Simulation summary

Q: What does r2SCAN+rVV10 give for a gain peak (mostly the symmetric Si-H stretch of SiH3 bonded to Ge) in the infrared difference spectrum (after less before, reacting groups only, field normal to the surface, 20 cm-1 line width) of the step Si2H6(g) → SiH3* + SiH3* (at the two atoms of one dimer (bare Ge and bare Ge)) on Ge(001)-2×1 with all other surface sites capped by H (2.6 nm² surface cell) (remark: not checked against measurements; this method's intensities are noisy on Si and Ge, and weak ones by twofold or more; the product may have lower forms)?
A: The IR intensity gained per cell (single-line equivalent at equal height) is 42 km/mol.

Task: estimate the r2SCAN+rVV10 result for a gain peak (mostly the Mo-O stretch of O bonded to Mo) in the infrared difference spectrum (after less before, reacting groups only, field normal to the surface, 20 cm-1 line width) of the step MoO2Cl2 → MoO2Cl* + Cl* on pristine Si(100) in the p(2×2) asymmetric-dimer structure (1.2 nm² surface cell) (remark: not checked against measurements; this method's intensities are noisy on Si and Ge, and weak ones by twofold or more; the product may have lower forms).
Answer: IR intensity gained per cell (single-line equivalent at equal height) 77 km/mol